Formula & Space group & System & Functional & Remark & Result & experimental value \\
\hline
Co1 Fe2 Mn1 Ni2 Pd2 & Pmmm & periodic 1/1 multilayer & MACE-MPA-0 (machine-learned potential) & - & Hill shear modulus 79.92 GPa; isotropic Young's modulus in the Voigt–Reuss–Hill (VRH) scheme 206.4 GPa; Poisson's ratio (Voigt–Reuss–Hill average) 0.291; polycrystalline longitudinal elastic wave velocity v_l 5.490 km/s; polycrystalline shear wave velocity 2.981 km/s; Debye characteristic temperature from elastic data 423.0 K & - \\
Ge1 Si4 Sn1 & I-4m2 & periodic 1/1 multilayer & PET-OMat-S (machine-learned potential) & - & Hill shear modulus 45.36 GPa; isotropic Young's modulus in the Voigt–Reuss–Hill (VRH) scheme 111.9 GPa; largest normal-mode wavenumber at the simulation cell's Brillouin-zone center 450.1 cm-1; Poisson's ratio (Voigt–Reuss–Hill average) 0.234; estimated Vickers hardness (empirical correlation) 6.849 GPa; polycrystalline longitudinal elastic wave velocity v_l 5.999 km/s & - \\
barium lanthanum aluminum silicide (BaLaAl2Si2) & P6/mmm & periodic 2/2 multilayer & PET-OMAD-S (machine-learned potential) & - & Hill shear modulus 30.58 GPa; isotropic Young's modulus in the Voigt–Reuss–Hill (VRH) scheme 76.31 GPa; single-crystal elastic constant C11 97.86 GPa; single-crystal elastic constant C12 43.62 GPa; single-crystal elastic constant C13 25.49 GPa; single-crystal elastic constant C33 76.72 GPa & - \\
CaLaBi & Cmm2 & 2 + 2 superlattice & PET-OMAD-S (machine-learned potential) & - & Hill shear modulus 12.63 GPa; isotropic Young's modulus in the Voigt–Reuss–Hill (VRH) scheme 34.10 GPa & - \\
B1 In1 P2 & P-4m2 & - & DFT (PBE) & - & Hill shear modulus 55.15 GPa; isotropic Young's modulus in the Voigt–Reuss–Hill (VRH) scheme 138.1 GPa; single-crystal elastic constant C11 169.8 GPa; single-crystal elastic constant C12 32.19 GPa; single-crystal elastic constant C13 61.76 GPa; single-crystal elastic constant C33 192.2 GPa & - \\
Ag2 Na2 Se1 Te1 & P4/nmm & periodic 2/2 multilayer & SevenNet-0 (machine-learned potential) & - & Hill shear modulus 9.96 GPa; isotropic Young's modulus in the Voigt–Reuss–Hill (VRH) scheme 26.79 GPa; single-crystal elastic constant C11 46.25 GPa; single-crystal elastic constant C12 15.13 GPa; single-crystal elastic constant C13 22.44 GPa; single-crystal elastic constant C33 46.40 GPa & - \\
Al1 As2 B1 Ga2 N2 & Pc & periodic 2/2 multilayer & SevenNet-l3i5 (machine-learned potential) & - & Hill shear modulus 27.03 GPa; isotropic Young's modulus in the Voigt–Reuss–Hill (VRH) scheme 72.24 GPa & - \\
Al2 As1 P1 & R3m & periodic 2/2 multilayer & GFN1-xTB (tight binding) & - & Hill shear modulus 32.63 GPa; isotropic Young's modulus in the Voigt–Reuss–Hill (VRH) scheme 84.45 GPa; Poisson's ratio (Voigt–Reuss–Hill average) 0.294; estimated Vickers hardness (empirical correlation) 4.927 GPa; polycrystalline longitudinal elastic wave velocity v_l 6.020 km/s; polycrystalline shear wave velocity 3.252 km/s & - \\
RbKCl2 & P4/mmm & 2 + 2 superlattice & DFT (PBE) & - & Hill shear modulus 8.08 GPa; isotropic Young's modulus in the Voigt–Reuss–Hill (VRH) scheme 21.11 GPa; Poisson's ratio (Voigt–Reuss–Hill average) 0.307; polycrystalline longitudinal elastic wave velocity v_l 3.264 km/s; polycrystalline shear wave velocity 1.724 km/s; Debye characteristic temperature from elastic data 185.0 K & K0.5Rb0.5Cl (alloy, rock salt, Fm-3m): shear modulus = 8.34 GPa (300 K, Hill average from single-crystal constants, resonance), Poisson's ratio = 0.288 (300 K, Hill average from single-crystal constants, resonance), longitudinal speed of sound = 3.393 km/s (300 K, Hill average from single-crystal constants, resonance), transverse speed of sound = 1.851 km/s (300 K, Hill average from single-crystal constants, resonance), Debye temperature = 191 K (300 K, from elastic constants, Hill average from single-crystal constants, resonance) \\
EuSrAgAuAs2 & P3m1 & 1 + 1 superlattice & PET-OMat-S (machine-learned potential) & - & Hill shear modulus 28.52 GPa; isotropic Young's modulus in the Voigt–Reuss–Hill (VRH) scheme 72.64 GPa; largest normal-mode wavenumber at the simulation cell's Brillouin-zone center 175.7 cm-1; Poisson's ratio (Voigt–Reuss–Hill average) 0.274; polycrystalline longitudinal elastic wave velocity v_l 3.438 km/s; polycrystalline shear wave velocity 1.919 km/s & - \\
Fe4CoNiPt2 intermetallic & Pmmm & periodic 1/1 multilayer & SevenNet-l3i5 (machine-learned potential) & - & Hill shear modulus 68.48 GPa; isotropic Young's modulus in the Voigt–Reuss–Hill (VRH) scheme 182.9 GPa & - \\
CoAgCu2 intermetallic & I4/mmm & - & SevenNet-0 (machine-learned potential) & not the ground state; doubtful: it relaxed to a cell whose proportions differ from the given one's by over 8% & Hill shear modulus 18.94 GPa; isotropic Young's modulus in the Voigt–Reuss–Hill (VRH) scheme 54.14 GPa; single-crystal elastic constant C11 167.9 GPa; single-crystal elastic constant C12 94.52 GPa; single-crystal elastic constant C13 125.7 GPa; single-crystal elastic constant C33 125.9 GPa & - \\
lithium sodium silicide (Li2NaSi) & I4/mmm & - & PET-MAD-S 1.6 (machine-learned potential) & - & Hill shear modulus 22.55 GPa; isotropic Young's modulus in the Voigt–Reuss–Hill (VRH) scheme 54.45 GPa; largest normal-mode wavenumber at the simulation cell's Brillouin-zone center 366.1 cm-1; Poisson's ratio (Voigt–Reuss–Hill average) 0.207; polycrystalline longitudinal elastic wave velocity v_l 6.226 km/s; polycrystalline shear wave velocity 3.783 km/s & - \\
yttrium scandium aluminum nitride (YScAlN3) & P2/c & periodic 2/2 multilayer & PET-OMAD-S (machine-learned potential) & - & Hill shear modulus 125.2 GPa; isotropic Young's modulus in the Voigt–Reuss–Hill (VRH) scheme 308.2 GPa & - \\
LaThAg4 intermetallic & P6/mmm & periodic 1/1 multilayer & PET-OMat-S (machine-learned potential) & - & Hill shear modulus 22.09 GPa; isotropic Young's modulus in the Voigt–Reuss–Hill (VRH) scheme 59.48 GPa; single-crystal elastic constant C11 113.9 GPa; single-crystal elastic constant C12 70.14 GPa; single-crystal elastic constant C13 44.37 GPa; single-crystal elastic constant C33 69.40 GPa & - \\
GaAlSbAs & Cm & 2 + 2 superlattice & PET-MAD-S 1.6 (machine-learned potential) & - & Hill shear modulus 34.22 GPa; isotropic Young's modulus in the Voigt–Reuss–Hill (VRH) scheme 85.72 GPa; largest normal-mode wavenumber at the simulation cell's Brillouin-zone center 348.2 cm-1; Poisson's ratio (Voigt–Reuss–Hill average) 0.253; estimated Vickers hardness (empirical correlation) 5.167 GPa; polycrystalline longitudinal elastic wave velocity v_l 4.689 km/s & - \\
Ni2Cu2AlIn intermetallic & P3m1 & periodic 1/1 multilayer & PET-OMat-S (machine-learned potential) & - & Hill shear modulus 37.48 GPa; isotropic Young's modulus in the Voigt–Reuss–Hill (VRH) scheme 101.3 GPa; single-crystal elastic constant C11 146.1 GPa; single-crystal elastic constant C12 92.12 GPa; single-crystal elastic constant C13 87.20 GPa; single-crystal elastic constant C33 214.4 GPa & - \\
Fe2Pt4CuNi intermetallic & P4/mmm & periodic 1/1 multilayer & EAM (force field) & not the ground state & Hill shear modulus 54.98 GPa; isotropic Young's modulus in the Voigt–Reuss–Hill (VRH) scheme 151.6 GPa; single-crystal elastic constant C11 303.8 GPa; single-crystal elastic constant C12 144.5 GPa; single-crystal elastic constant C13 189.7 GPa; single-crystal elastic constant C33 222.1 GPa & - \\
As1 Ca4 O1 P1 & I4mm & periodic 1/1 multilayer & MACE-MPA-0 (machine-learned potential) & - & Hill shear modulus 37.84 GPa; isotropic Young's modulus in the Voigt–Reuss–Hill (VRH) scheme 93.02 GPa; largest normal-mode wavenumber at the simulation cell's Brillouin-zone center 420.7 cm-1; Poisson's ratio (Voigt–Reuss–Hill average) 0.229; polycrystalline longitudinal elastic wave velocity v_l 6.057 km/s; polycrystalline shear wave velocity 3.590 km/s & - \\
SnGeS2Se2 & P3m1 & 1 + 1 superlattice & PBEsol+D3(BJ) & - & Hill shear modulus 23.41 GPa; isotropic Young's modulus in the Voigt–Reuss–Hill (VRH) scheme 60.36 GPa; single-crystal elastic constant C11 126.3 GPa; single-crystal elastic constant C12 44.00 GPa; single-crystal elastic constant C13 30.07 GPa; single-crystal elastic constant C33 41.72 GPa & - \\
Cd4AsPCl2 & Pm & 1 + 1 superlattice & PET-MAD-S 1.6 (machine-learned potential) & - & Hill shear modulus 8.62 GPa; isotropic Young's modulus in the Voigt–Reuss–Hill (VRH) scheme 23.76 GPa & - \\
BaAgBi intermetallic & P63/mmc & - & RPBE & - & Hill shear modulus 21.00 GPa; isotropic Young's modulus in the Voigt–Reuss–Hill (VRH) scheme 52.01 GPa; single-crystal elastic constant C11 77.32 GPa; single-crystal elastic constant C12 28.21 GPa; single-crystal elastic constant C13 15.37 GPa; single-crystal elastic constant C33 42.65 GPa & - \\
PdFeCoNi intermetallic & Pmmm & - & MACE-MPA-0 (machine-learned potential) & - & Hill shear modulus 90.76 GPa; isotropic Young's modulus in the Voigt–Reuss–Hill (VRH) scheme 233.3 GPa; largest normal-mode wavenumber at the simulation cell's Brillouin-zone center 234.9 cm-1 & - \\
YNiIr intermetallic & Imma & periodic 1/1 multilayer & PET-OMat-S (machine-learned potential) & - & Hill shear modulus 61.49 GPa; isotropic Young's modulus in the Voigt–Reuss–Hill (VRH) scheme 162.6 GPa; largest normal-mode wavenumber at the simulation cell's Brillouin-zone center 253.3 cm-1; Poisson's ratio (Voigt–Reuss–Hill average) 0.322; polycrystalline longitudinal elastic wave velocity v_l 4.564 km/s; polycrystalline shear wave velocity 2.337 km/s & - \\